First-principles data

ωB97X-D3(BJ) predicts that gaseous Ta(allyl)Cl4 (name: (allyl)tetrachlorotantalum) has a shortest Ta-C distance (center to ligand) of 2.193 Å, a longest Ta-C distance (center to ligand) of 2.772 Å, a shortest Ta-Cl distance (center to ligand) of 2.273 Å, a longest Ta-Cl distance (center to ligand) of 2.329 Å, a smallest Cl-Ta-Cl angle of 91 degrees and a largest Cl-Ta-Cl angle of 173 degrees.